Simulation summary

Task: estimate the r2SCAN+rVV10 result for tetragonal Ta4Nb3W (P4/mmm, #123) (remark: doubtful: it includes the strain energy of another functional's geometry).
Answer: ΔE_f -0.02 eV per atom

Q: What does MS0 give for Ca2Hg2SiGe (P-6m2)?
A: The ΔE_f is -0.48 eV per atom.

Q: What does r2SCAN give for Ta2NbC3 (P4/nmm)?
A: The ΔE_f is -0.72 eV per atom.

Task: estimate the r2SCAN+SOC result for orthorhombic Ca2Mg4PdPt3 (Amm2, #38) (remark: doubtful: it includes the strain energy of another functional's geometry).
Answer: ΔE_f -0.75 eV per atom

Q: What does HSE06 give for trigonal Ca3SrNb2O9 (P-3m1, #164)?
A: The ΔE_f is -2.87 eV per atom.

Task: estimate the BLYP result for SrAg2Se2 (P-3m1).
Answer: ΔE_f -1.00 eV per atom

Q: What does TM give for monoclinic HfPtS2Se2 (C2/m, #12) (remark: doubtful: it includes the strain energy of another functional's geometry)?
A: The ΔE_f is -0.90 eV per atom.

Task: estimate the LDA result for Mg4S3O5 (R3) (remark: doubtful: it includes the strain energy of another functional's geometry).
Answer: ΔE_f -1.57 eV per atom

Task: estimate the PET-OMat-S (machine-learned potential) result for orthorhombic V2Mn3Al (Cmmm, #65).
Answer: ΔE_f -0.32 eV per atom

Task: estimate the HSE06 result for tetragonal AgInI4 (I-4, #82).
Answer: ΔE_f -0.66 eV per atom

Q: What does r2SCAN give for orthorhombic TiRhPdCu (Pmmm, #47)?
A: The ΔE_f is -0.59 eV per atom.

Q: What does SevenNet-0 (machine-learned potential) give for MgTiPt6 (P4/mmm)?
A: The ΔE_f is -0.75 eV per atom.

Task: estimate the LAK result for tetragonal AlNi3Pt4 (I4/mmm, #139) (remark: doubtful: it includes the strain energy of another functional's geometry).
Answer: ΔE_f -0.43 eV per atom

Q: What does HSE06 give for trigonal GaAlN2 (P3m1, #156) (remark: doubtful: it includes the strain energy of another functional's geometry)?
A: The ΔE_f is -1.07 eV per atom.

Q: What does vdW-DF3-opt1 give for cubic Ba6ZrS8 (Fm-3m, #225)?
A: The ΔE_f is -2.17 eV per atom.

Task: estimate the SevenNet-l3i5+D3(BJ) (machine-learned potential) result for monoclinic Li2TeSeO6F2 (Cm, #8).
Answer: ΔE_f -1.33 eV per atom